crystal; system; method; remark; result
low-density non-crystalline InGaZnO4 (mass density 4.75 g/cm³); "Ga atom (bonded to 4 O; 3.46 Å from the defect) at an O vacancy holding two H (charge 0; as two H on metals; the missing O was bonded to 1 In and 3 Zn; nearest metals Zn at 1.9 Å, In at 2.0 Å, Zn at 2.1 Å, Zn at 2.9 Å and Zn at 3.1 Å)"; HSE06 on r2SCAN geometries; "such values missed their lab check; a learned potential made the glass; the sign means little, as η is near 1"; gallium-71 quadrupolar coupling C_Q 33.7 MHz
dissociation of adsorbed Hf(NH3)Br4 into adsorbed Hf(NH3)Br3 and Br on the Hf/N-terminated HfN(100) surface; -; rev-vdW-DF2; "this method missed its lab check; the program warned about an electronic state"; activation energy (Ea) relative to the adsorbed reactant state 0.74 eV